(11-20)-plane 180° domain wall of wz-GaN, armchair IDB, +3% biaxial strain in the c-plane by LDA on r2SCAN+rVV10 geometries (remark: not checked against measurements) -> areal energy density of the domain wall 333.2 mJ/m², barrier to domain-wall propagation by one step, whole wall moving together 259.2 mJ/m²